Q: What does r2SCAN + T-matrix and Boltzmann transport give for the point defect Al_i in zinc-blende boron monophosphide (q = +3, no scattering by free electrons or holes) (remark: this method missed its lab check on dopants that give free carriers)?
A: The defect concentration giving Δκ_L/κ_L,0 = −10% at 300 K is 6.9e+18 cm⁻³ and the defect concentration giving Δκ_L/κ_L,0 = −50% at 300 K is 1.1e+20 cm⁻³.

Task: estimate the transition-state theory on RPBE//r2SCAN+rVV10 result for the etch step *AlF2 + *O + HF(g) + HF(g) → *AlF2-F + *O-H + HF(g) (HF splitting its H-F bond over AlF2 and O, with a second HF as the proton's relay) on Al2O3 (amorphous, F coverage 7.2 nm⁻²) (initial bond lengths of the site's one Al: Al–F 1.65 and 1.72 Å, Al–O 1.79 and 1.82 Å, 1.11 nm² surface cell) (remark: not checked against measurements; a higher saddle may lie on the way; a lower path may exist; one patch of a glass that a learned potential made; one site of one small amorphous model; the barrier may be largely the molecule's release from another site; the products lie above the transition state; the surface is metastable, as it has a lower form).
Answer: log10 of the rate constant in s⁻¹ for reaction from the adsorbed state at 25 °C -6.7, log10 of the rate constant in s⁻¹ for reaction from the adsorbed state at 250 °C 1.9 and log10 of the rate constant in s⁻¹ for reaction from the adsorbed state at 600 °C 6.5

Task: estimate the scalar-relativistic PBE0 result for the Ni + In system (two neutral atoms in free space) (b = 0 trajectory on the lowest electronic state found, as a function of relative translational energy) (remark: not checked against measurements).
Answer: distance of closest approach at 1 eV 1.894 Å, distance of closest approach at 3 eV 1.783 Å, distance of closest approach at 10 eV 1.580 Å, distance of closest approach at 30 eV 1.357 Å, distance of closest approach at 100 eV 1.095 Å and distance of closest approach at 300 eV 0.851 Å

Task: estimate the unimolecular rate theory on ωB97M(2)//PBE0-D3(BJ) result for gaseous CH3CHCH2 (10 Pa in 100 Pa N2) (remark: the same calculation in ωB97M-V missed its lab check on main-group rates; faster routes may be missing).
Answer: lg(k_upper / s⁻¹) at 100 °C, one-step unimolecular decomposition, sum over channels -35.3, lg(k_upper / s⁻¹) at 200 °C, one-step unimolecular decomposition, sum over channels -24.3, lg(k_upper / s⁻¹) at 300 °C, one-step unimolecular decomposition, sum over channels -17.2, lg(k_upper / s⁻¹) at 400 °C, one-step unimolecular decomposition, sum over channels -12.2 and lower bound on the temperature at which the total one-step unimolecular decomposition rate reaches 0.01 s⁻¹ 770 °C

Q: What does B2GP-PLYP-D3(BJ)//ωB97X-D3(BJ) give for dissociative electron capture by gaseous AlF2Br to give AlF2 + Br⁻ (remark: not checked against measurements)?
A: The thermodynamic threshold energy at 0 K is 0.99 eV.

Task: estimate the HSE06 hybrid DFT result for the point defect Ir_Si in alpha-quartz silicon dioxide (space group P3221).
Answer: ZPL position for hole capture by a center of charge -1 4.31 eV, reorganisation energy λ for hole capture by a centre of charge -1 0.98 eV, mean phonon energy of the q → q + 1 hole-capture transition with q = -1 103 meV, lower bound on the HR factor for hole capture at charge -1 9.5, ΔE_b (classical, nonradiative hole capture, q = -1) 2.84 eV and emission peak energy for radiative hole capture in charge state -1 3.33 eV

Task: estimate the r2SCAN meta-GGA result for an O atom (bonded to 1 In, 1 Ga and 2 Zn; 3.63 Å from the defect) at an O vacancy (charge +2; the missing O was bonded to 1 In, 2 Ga and 1 Zn; nearest metals In at 2.2 Å, Ga at 2.2 Å, Ga at 2.4 Å, Zn at 3.1 Å and Ga at 3.2 Å) in amorphous multicomponent oxide with In, Ga and Zn cations in a mole ratio of 4:2:3 (remark: such values missed their lab check; a learned potential made the glass; the structure isn't a minimum in HSE06).
Answer: ¹⁷O C_Q 2.01 MHz and asymmetry parameter of the nuclear quadrupole interaction 0.53

Task: estimate the LC-ωPBE-D3(BJ)/SMD//B3LYP-D4 result for the Si–N bond-breaking reaction of Si(NH2)2(OH)-NHSiH3 (a cluster representing silicon nitride) with HF and H3PO4 in water (3 extra explicit H2O, [preassociated etchant] = 1 M, associative mechanism) (remark: this method missed its lab check; the change with temperature is unreliable; the vibrations don't confirm a saddle; probably overstates the barrier, as another protonated group would leave first; ωB97M-V's Si-N barriers are far below those from measured etch rates).
Answer: log10 k (Eyring, per bond, k in s⁻¹, 80 °C, 1 M preassociated etchant) 1.9 and log10 k (Eyring, per bond, k in s⁻¹, 160 °C, 1 M preassociated etchant) 4.1

Q: What does r2SCAN + a Boltzmann size-effect model give for C49 zirconium disilicide (no grain boundaries, completely diffuse surface scattering, orientation average) (remark: not checked against measurements; its bulk resistivity comes from a calculation that missed its lab check)?
A: The electrical resistivity at T = 295 K for a square cross-section interconnect line with 5 nm width is 76.4 micro-ohm cm, the electrical resistivity at T = 295 K for a square cross-section interconnect line with 10 nm width is 48.1 micro-ohm cm, the electrical resistivity at T = 295 K for a square cross-section interconnect line with 20 nm width is 33.7 micro-ohm cm and the electrical resistivity at T = 295 K for a square cross-section interconnect line with 50 nm width is 25.1 micro-ohm cm.

Task: estimate the transition-state theory on ωB97M-V//r2SCAN+rVV10 result for the reaction N-H* + Hf(NMe2)4 → N-Hf(NMe2)3* + HNMe2 (Hf(NMe2)4 = tetrakis(dimethylamido)hafnium) at a full inhibitor layer of butyltrihydroxysilane (bound by Si(nBu)(OH)3 + NH2* → SiC4H11O3* + NH3; 3.4 per nm²), less one molecule per cell, on a-Si3N4 surface bearing 4.3 NH2 groups and 4.3 NH groups per nm² (lateral cell area 1.16 nm², under 10 Pa of gas) (remark: not checked against measurements; an unconfirmed saddle; its edge-sharing tetrahedra may be unusually reactive; one patch of a glass that a learned potential made; the reference layer relaxed to a lower form; the slab has a lower form; with estimated vibrations).
Answer: log10(k/s⁻¹) from the adsorbed state at 250 °C -2.7

Q: What does transition-state theory on rev-vdW-DF2//r2SCAN+rVV10 give for the reaction RuO4 → RuO3* + O* at a full inhibitor layer of (dimethylamino)dimethyl(octyl)silane (bound by SiMe2(nOct)(NMe2) → SiC12H28N* + ½ H2; 1.3 per nm²), less one molecule per cell, on bare Cu(111) (1.48 nm² cell, gas at 10 Pa) (remark: not checked against measurements; its electronic state is in doubt; the product can fall back, so it assumes a further step that takes 1 s; with estimated vibrations)?
A: The log10(r_net / s⁻¹) per site at 150 °C, competing reactions neglected is -5.0, the log10(r_net / s⁻¹) per site at 250 °C, competing reactions neglected is -3.9 and the log10(r_net / s⁻¹) per site at 350 °C, competing reactions neglected is -3.2.

Task: estimate the ωB97X-D3(BJ) result for gaseous HfI(NMe2)3⁻ (doublet, anion of: tris(dimethylamido)iodohafnium) (remark: the ion is at best metastable).
Answer: minimum Hirshfeld-partitioned net spin population of an N(CH₃)₂ ligand 0.05 and highest Hirshfeld fragment spin population among the dimethylamido ligands 0.07

Q: What does HSE06-D3(BJ)//r2SCAN+rVV10 give for the reaction Hf(CF3COO)* + 3 F* → Hf vacancy + HfF3(CF3COO)(g) at a top Hf atom (originally bonded to 6 F) on HfF4 surface with (100) orientation (1.52 nm² surface cell) (remark: not checked against measurements)?
A: The energy cost of releasing the etch product from the surface into the gas phase is 3.58 eV.

Q: What does r2SCAN ΔSCF on r2SCAN+rVV10 geometries give for a C atom (in C12H10Mo; bonded to H, 2 C and Mo, and to Ru of the surface) of reacted Mo(C6H6)2 (split into C12H10Mo (on Ru) and 2 × H (on Ru)) on pristine ruthenium (0001) substrate (at a coverage of 0.99/nm²) (remark: not checked against measurements; other products may be lower)?
A: The core-level C 1s binding-energy shift (relative to C bonded to H, 2 C and Mo in gaseous Mo(C6H6)2, after adding the adsorbate-free surface's work function) is -0.78 eV, the initial-state part of the C 1s shift (relative to C bonded to H, 2 C and Mo in gaseous Mo(C6H6)2, after adding the adsorbate-free surface's work function) is 1.78 eV and the final-state (screening) part of the C 1s shift (relative to C bonded to H, 2 C and Mo in gaseous Mo(C6H6)2, after adding the adsorbate-free surface's work function) is -2.56 eV.

Q: What does r2SCAN meta-GGA give for the point defect Ni_Ga in 3C-gallium(III) phosphide?
A: The nearest-neighbor Ni-P distance (charge state 0) is 2.26 Å, the Δr(Ni) from the lattice site, q = 0 is 0.06 Å, the nearest-neighbor Ni-P distance (charge state -1) is 2.23 Å, the Δr(Ni) from the lattice site, q = -1 is 0.10 Å, the nearest-neighbor Ni-P distance (charge state -2) is 2.20 Å and the Δr(Ni) from the lattice site, q = -2 is 0.03 Å.

Q: What does LAK on r2SCAN geometries give for Ge (Fd-3m) substitutionally doped with 1.4×10²¹ cm⁻³ P (3.12 at.%) (periodically doped with neutral impurities, r2SCAN cell parameters from before doping, excluding SOC, CB edge read at the L point) (remark: not checked against measurements; the sampled k-points may miss some valleys)?
A: The E_F − E_C (undoped host with the same number of electrons in jellium) is 0.483 eV.

Q: What does LAK on r2SCAN geometries give for a Zn atom (neighbours O at 1.93, 1.97, 2.13 and 2.26 Å; nearest metal Ga at 2.73 Å; 1.88 Å from the defect) at an O vacancy (charge +1; the missing O was bonded to 1 In, 1 Ga and 1 Zn; nearest metals Zn at 1.9 Å, Ga at 2.0 Å, In at 2.6 Å, Ga at 2.6 Å and In at 2.9 Å) in amorphous InGaZnO4 (remark: a learned potential made the glass; it may ionize in a larger cell; this form is never the stable one in HSE06)?
A: The local s spin magnetization inside the PAW sphere is 0.016 electrons, the spin-up minus spin-down p occupancy of the atom's PAW sphere is 0.027 electrons and the atomic d spin population ρ_d within the PAW radius is 0.016 electrons.

Q: What does RPBE//rev-vdW-DF2 give for the dissociation of MoOI4* into MoI4* and O* on Si-terminated hexagonal MoSi2(10-11) (remark: the saddle has no imaginary mode on a rigid slab; further bonds break past the saddle)?
A: The forward activation barrier from the adsorbed reactant is 0.26 eV and the E_TS − E(gas-phase reactant) is -1.56 eV.

Task: estimate the r2SCAN + harmonic transition-state theory result for an O vacancy near the interface of nitrided SiO2 on Si(001) (5.0 Å into the amorphous SiO2 from interface 1, total charge 0, reaction: Si-Si + H2 → Si-H + H-Si) (remark: one path at one site in one model; only H's modes are counted; no tunnelling; not checked against measurements).
Answer: hydrogen/deuterium rate ratio of the forward reaction at 125 °C 1.6, hydrogen/deuterium rate ratio of the forward reaction at 400 °C 1.8, KIE (k_H/k_D) of the reverse reaction at 125 °C 2.9 and KIE (k_H/k_D) of the reverse reaction at 400 °C 2.0

Task: estimate the LAK result for CoSb2 (space group Pnnm) (r2SCAN structure, axes c < a < b).
Answer: ballistic conductance per unit area across the (001) plane 0.442 ×10¹⁵ S/m², ballistic conductance per unit area across the (100) plane 0.183 ×10¹⁵ S/m², ballistic conductance per unit area across the (010) plane 0.184 ×10¹⁵ S/m², ballistic conductance per unit area across the (110) plane 0.187 ×10¹⁵ S/m², ballistic conductance per unit area across the (101) plane 0.393 ×10¹⁵ S/m² and ballistic conductance per unit area across the (011) plane 0.396 ×10¹⁵ S/m²

Task: estimate the HISS result for interstitial O in amorphous In-Ga oxide (In:Ga = 2:1) (at a site where it rests at charge 0 as a peroxide ion, with O bonded to Ga at 2.07 Å, In at 2.31 Å, In at 2.55 Å, and O bonded to In at 2.14 Å, In at 2.19 Å) (remark: a learned potential made the glass; not checked against measurements, and a related check on crystals missed; a single hole may be bound too weakly; one site in one model).
Answer: effective correlation energy U -1.30 eV

Task: estimate the rev-vdW-DF2//r2SCAN+rVV10 result for Zr(NMe2)4 adsorbed on hydroxylated rutile SnO2(110), with 4.7 terminal OH and 4.7 bridging OH per nm² (molecularly adsorbed at 0.78 per nm²) (remark: not checked against measurements; the gap nearly closes, so it's sensitive to the cell and method; depends on the slab's thickness; at best metastable, as a reacted form is lower in r2SCAN+rVV10).
Answer: E_ads (negative for stable adsorption) -1.12 eV

Task: estimate the r2SCAN meta-GGA result for interstitial Cl in BN (space group F-43m) (remark: this charge state isn't settled).
Answer: nearest-neighbor Cl-B distance (charge state +2) 1.60 Å

Q: What does ωB97M(2)//PBE0-D3(BJ) give for the gas-phase reaction Zr(NEtMe)(OMe)3 → ZrH(OMe)3 + MeN=CHMe (remark: not checked against measurements)?
A: The reaction enthalpy at 298 K is 171.1 kJ mol⁻¹.